{"formula": "ZrPt3", "sg": "Pm-3m", "case": "on the lattice of LaPt3", "xc": "r2SCAN", "calculated band gap [eV]": 0.00}